DFT results

rhombohedral CrSiTe3 [R-3], boron on the silicon site, substitution level 1/6 | r2SCAN+D3(BJ) (remark: doubtful: the moment doesn't fit the electron count, so bands are partly filled on this k-mesh) | net spin moment of the cell: 17.88 μB | largest spin moment on one atom: 3.319 μB
rhombohedral LiSc2NbO6 [R3], molybdenum on the niobium site, substitution level 1/4 | DFT (r2SCAN) | net spin moment of the cell: 1 μB
Pb4F7I [Cmcm], neutral Pb vacancy (4-fold site), 24-atom cell | DFT-PBEsol (remark: doubtful: the moment doesn't fit the electron count, so bands are partly filled on this k-mesh) | net spin moment of the cell: 1.125 μB | largest spin moment on one atom: 0.393 μB
triclinic Na4CoO4 [P-1], nitrogen on the oxygen site (site 4 of 4), substitution level 1/16 | r2SCAN+rVV10 (remark: not the ground state) | net spin moment of the cell: 19 μB | largest spin moment on one atom: 3.067 μB